1. dipalladium silicide in P6̄2m, titanium-on-palladium substitution, the lowest of the inequivalent sites, rich limits set by the pure elements or spontaneous vacancies, ignoring other compounds: RPBE on r²SCAN geometries (remark: not checked against measurements) heat of solution of bulk titanium at the Pd-rich limit 0.10 eV, heat of solution of bulk titanium at the Si-rich limit -0.90 eV
2. amorphous InGaZnO_x (In/Ga/Zn molar ratio 1/4/1), O atom (bonded to 2 In and 2 Zn; 2.68 Å from the defect) at interstitial H (charge -1; as a hydroxyl; nearest metals Ga at 2.4 Å, In at 2.4 Å, Ga at 2.5 Å, Zn at 2.6 Å and Ga at 2.7 Å): r²SCAN (remark: not checked against measurements; a learned potential made the glass; metals trap two of the electrons, and in HSE06 such forms are almost never as stable as charge +1; without the cell's charged background, about 0.2 eV higher per unit of positive charge; with the core hole its sign may differ) O 1s binding energy shift without final-state effects, relative to the O average in the defect-free film -0.41 eV, O 1s binding energy shift in the initial-state approximation, relative to the same atom without the defect -0.38 eV
3. amorphous ternary oxide containing indium and gallium in a mole ratio of 2 to 1, O atom (bonded to 2 In and 2 Ga; to 1 In and 2 Ga without the defect; 2.58 Å from the defect) at an O vacancy with one H 2.6 Å away (charge -1; as H on metal; the missing O was bonded to 3 In and 1 Ga; the metals nearest to the vacant site are In at 1.7 Å, Ga at 2.2 Å, In at 2.2 Å, Ga at 2.5 Å and Ga at 3.5 Å): HSE06 on r²SCAN geometries (remark: such values missed their lab check; a learned potential made the glass; metals trap two of the electrons, and in HSE06 such forms are almost never as stable as charge +1; the sign means little, as η is near 1) ¹⁷O quadrupole coupling constant (C_Q) 2.41 MHz
4. cobalt metal in P6₃/mmc, (21̄1̄0) surface, unreconstructed, terrace ending in a close pair of planes, vicinal to (10-10), second lowest-energy edge termination in PBEsol, whose least coordinated atom is Co with 5 neighbours: GGA-PBEsol (remark: not checked against measurements) surface energy 3.39 J/m2 [lab value: Co (Fm-3m): mean surface energy = 1.95 J/m² (solid at melting point)]
5. amorphous In-Ga-Zn oxide (In:Ga:Zn = 2:1:2), In atom (with a share of the trapped electrons; neighbours O at 2.08, 2.15, 2.32, 2.33 and 2.47 Å; nearest metal In at 3.04 Å; 1.84 Å from the defect) at an O vacancy with one H 2.3 Å away (charge -1; as H on metal; the missing O was bonded to 2 In and 1 Zn; the metals nearest to the vacant site are In at 1.6 Å, In at 1.8 Å, Zn at 2.3 Å, Zn at 2.8 Å and Zn at 3.3 Å): HSE06 on r²SCAN geometries (remark: such values missed their lab check, which had only other elements; a learned potential made the glass; metals trap two of the electrons, and in HSE06 such forms are almost never as stable as charge +1) ¹¹⁵In NMR quadrupolar coupling parameter C_Q -302 MHz, ηQ 0.48
6. the gas-phase dissociative electron attachment e⁻ + PdCl2(tmeda) → PdCl2⁻ + tmeda, tmeda: tetramethylethylenediamine: ωB97M-V//ωB97X-D3(BJ) (remark: not checked against measurements) minimum energy thermochemically required for the reaction at 0 K -1.04 eV
7. amorphous In-Zn oxide (In:Zn = 2:1), H atom (of a hydroxyl; nearest O at 0.976 and 1.93 Å; its O has Zn at 2.00 Å (which has 4 O), Zn at 2.08 Å (5 O), In at 2.30 Å (6 O)) at interstitial H (charge -1; as a hydroxyl; nearest metals Zn at 2.4 Å, Zn at 2.5 Å, In at 2.7 Å, In at 2.8 Å and In at 3.0 Å): LAK on r²SCAN geometries (remark: such values missed their lab check, which had only other elements; a learned potential made the glass; metals trap two of the electrons, and in HSE06 such forms are almost never as stable as charge +1; includes a lasting rearrangement of the glass) ²H quadrupole coupling C_Q (eQV_zz/h) 0.259 MHz, ηQ 0.03
8. initially clean α-Al₂O₃(0001) after substitution of O by 2 F (5.1 nm⁻²), recoil ejection of AlF from the surface, kick along the outward normal to the group AlF as a whole with ligands that it shared with its neighbours, which has 2 Al-O, 2 Al-F and 1 F-Al bonds to the surface and whose Al lies 1.70 Å below the highest atom, 1.37 nm² cell at 0 K: RPBE on r²SCAN geometries (remark: not checked against measurements) energy required to fully detach neutral AlF without re-optimisation of either fragment 10.75 eV
9. tetragonal (P42/nmc) HfO2 with Gd on 12.5% of the cation sites and F on 6.25% of the anion sites, stress-free, one quasi-random Hf28Gd4O60F4 cell: LDA (remark: the same calculation in r2SCAN+rVV10 missed its lab check; the tetragonal cell is distorted, and is tetragonal only on average) energy referenced to the polar Pca21 structure 22.8 meV per formula unit
10. V at the Σ11 (113)[1-10] symmetric tilt grain boundary in fcc Rh, substituting on the most compressed Rh site, one solute atom per 0.84 nm²: r²SCAN (remark: this method missed its lab check) ΔE_seg (bulk Rh substitutional reference, negative = exothermic segregation) 0.01 eV
11. Al1 As8 Ga7 in F4̄3m, barium-on-gallium substitution, an ordered alloy, on the 24g site with 4 As neighbours at a mean 2.46 Å: DD-RSH-CAM (remark: this method missed its lab check on levels) 300 K emission peak width (FWHM) for capture of a CBM electron by the 0 charge state 0.31 eV
12. non-crystalline ZrF₄, reaction ZrH2* + F* + SiH4(g) → ZrH3* + SiH3F(g) at a top Zr atom (originally bonded to 6 F), 1.39 nm² cell: HSE06-D3(BJ)//r²SCAN+rVV10 (remark: not checked against measurements; one site of one small amorphous model) energy change on ligand uptake 0.64 eV